compound  system  method  smallest Bi–Cl Wiberg bond index (WBI)  maximum Bi–Cl Wiberg bond index  smallest WBI between Bi and a coordinated water molecule  largest Wiberg index between bismuth and any aqua ligand
aqueous [BiCl3(H2O)3] complex  octahedral, S = 0  ωB97M-V/SMD//B3LYP-D4 with no outer waters  0.61  0.62  0.14  0.15